{"compound": "Mo Σ13(510) GB with substitutional O at the small-volume site", "method": "r²SCAN (our DFT code, on a learned potential's structure, mesh ang: 32)", "grain boundary segregation energy per defect [eV]": -1.55, "grain boundary energy [J m-2]": 0.98}
{"compound": "pathway for Sb(NH2) insertion into the H3Si-SiH2CH3 bond", "method": "CCSD(T) at the basis limit", "insertion barrier ΔE‡ [kJ mol⁻¹]": -1.74, "E(products) − E(reactants) [kJ mol⁻¹]": -184.86}
{"compound": "sulfur diffusion along the Si²⁺-O-Si³⁺ bridge (site 12, bond angle 135°) in model A of the SiO2/Si(111) interface", "method": "r²SCAN (VASP, on a learned potential's structure, repeats: 2x1x1)", "energy change ΔE of the diffusion jump [eV]": 0.210}
{"compound": "atomic oxygen on the Co monolayer supported on Cu(111) at a strain of +3%", "method": "RPA (VASP)", "adsorption energy ΔE_O at θ = 1/4 ML [eV]": -2.46}
{"compound": "S for Si in plane 4 (site 8, with 4 Si as neighbours) at a contact of amorphous Ti0.50Si0.50 on Si, wide sample 7", "method": "r²SCAN (VASP, unrelaxed, k points: 3)", "ΔE_seg (bulk reference) [eV]": -0.44, "n-SBH change [eV]": -0.520}
{"compound": "Sb-doped a-Pt0.50Si0.50/Si contact (sample 2, dopant on Si site 4 in plane 2, with 4 Si neighbors)", "method": "a tunnelling model on HSE06 + spin-orbit coupling", "log10(contact resistivity in ohm-cm²)": -8.89}
{"compound": "O/Cu(1 ML)/Ir/Cu(111) system subjected to +3.5% strain", "method": "the mean of r²SCAN and BEEF-vdW", "adsorption energy ΔE_O at θ = 1/4 ML [eV]": -2.01, "adsorption energy E_ads of the O added between 1/4 and 1/2 ML [eV]": -0.51, "energy to exchange the top two layers with adsorbed oxygen [eV atom⁻¹]": 0.058}
{"compound": "across-type hop 2 of one Si atom along Si²⁺–O–Si⁴⁺ at the Si(110)–SiO2 boundary (model A, 128° Si–O–Si bridge)", "method": "DFT-HSE06", "defect formation energy relative to the atom in c-Si [eV]": 3.49, "energy change ΔE of the diffusion jump [eV]": 0.380, "diffusion barrier [eV]": 1.63}
{"compound": "Σ5(310) Cu GB with S_Cu at the compressed site", "method": "DFT-r2SCAN", "volume expansion per unit boundary area [angstrom]": 0.920, "specific grain boundary resistance [fΩ m²]": 0.794}
{"compound": "oxygen on Pd_ML/Ru/Ir(111)", "method": "HSE06 (VASP, free layers: 2, k points: 12, layers: 4)", "adsorption energy ΔE_O at θ = 1/4 ML [eV]": -0.44, "adsorption energy E_ads of the O added between 1/4 and 1/2 ML [eV]": 0.02, "ΔWF at 1/4 ML coverage [eV]": 1.31}
{"compound": "boron substituted for silicon at site 2 (next to 3 Ti and 3 Si) in atomic layer 1 of wide sample 4 of an amorphous Ti0.50Si0.50 contact on silicon", "method": "HSE06 + spin-orbit coupling", "ΔE_seg (bulk reference) [eV]": -1.44, "n-SBH change [eV]": 0.054}
{"compound": "oxygen on a monolayer of Re on Ir on Re(0001) at -1% strain", "method": "the mean of r²SCAN and BEEF-vdW", "adsorption energy ΔE_O at θ = 1/4 ML [eV]": -3.49, "wavenumber of the perpendicular mode of adsorbed O at 1/4 ML [cm-1]": 541, "energy to exchange the top two layers with adsorbed oxygen [eV atom⁻¹]": 0.59}
{"compound": "(11-22) ruthenium grain boundary containing an interstitial carbon impurity in cavity 1", "method": "DFT-r2SCAN", "volume expansion per unit boundary area [angstrom]": 0.290, "specific grain boundary resistance [fΩ m²]": 0.421}
{"compound": "atomic oxygen on the Ru monolayer supported on Re(0001) at a strain of +1.5%", "method": "r²SCAN (our DFT code, free layers: 2, k points: 12, layers: 4)", "adsorption energy ΔE_O at θ = 1/4 ML [eV]": -3.17}
{"compound": "P for Si in plane 3 (site 1, with 4 Si as neighbours) at a contact of amorphous Ti0.50Si0.50 on Si, sample 14", "method": "DFT-r2SCAN", "excess volume introduced by the dopant [Å^3]": 1.64, "residual ΔE after dopant removal [eV]": 0.00059, "magnitude of the residual volume change ΔV_res after dopant removal [Å^3]": 0.024}
{"compound": "P in a void of the film (site 1, with 1 Ti, 2 Ge and 4 Si as neighbours) at a contact of amorphous Ti0.50(Si,Ge)0.50 on Si0.5Ge0.5, sample 14", "method": "HSE06 (VASP, unrelaxed, k points: 2)", "ΔE_seg (bulk reference) [eV]": 2.28, "n-SBH change [eV]": 0.095}